DFT results

At the transition-state theory on rev-vdW-DF2//r2SCAN+rVV10 (no better than guessing on published processes) level, the initial uptake of MoCl5 after the inhibitor acetylacetone (enol) (100 Pa; a layer with a one-molecule gap in each cell wherever it stays) on pristine W(110) compared with an amorphous Si$_{3}$N$_{4}$ surface carrying 4.3 NH$_{2}$ and 4.3 NH groups per nm² (P$_{prec}$ = 10 Pa) (remark: this method missed its lab check on sticking probabilities; first steps on ideal surfaces, not a film's selectivity; one patch of a glass that a learned potential made; the limits are for a further step that takes 1 s or no time; the slab has a lower form; this approach missed its lab check on selectivity; uptake on Si3N4 may be too high; uptake on W(110) may be too high) shows a lower limit of log10 of the uptake-rate ratio W(110)/Si$_{3}$N$_{4}$ at 550 °C of 0.4 and an upper limit of log10(R_W(110)/R_Si$_{3}$N$_{4}$) for uptake at 550 °C of 1.4.